First-principles data

With GGA-PBE, we obtain for a Fe substitutional in 3C-Ag (1 in 27) (remark: doubtful) a substitution energy of 1.32 eV.
Calculations on B at the C position (site 4 of 5) in CGe (P3m1) (1 in 20) with GGA-PBEsol (remark: doubtful) yield a substitution energy of 0.70 eV.
With GGA-PBEsol, we obtain for Zn substituting for Ga in InGa (Pm-3m) (1 in 16) a substitution energy of 0.12 eV.
Calculations on Mg substituting for Sb in AsSbSe3 (Pnma) (1 in 8) with SevenNet-l3i5 (machine-learned potential) (remark: doubtful: it includes the strain energy of another functional's geometry) yield a substitution energy of -1.51 eV.